First-principles data

## ordered Ba2Sb0.25P0.75 in Amm2
PBEsol results
remark: doubtful: the cell and its end members may not have kept one structure
energy of mixing from Ba2Sb and Ba2P in the I4/mmm structure: 16.66 meV/atom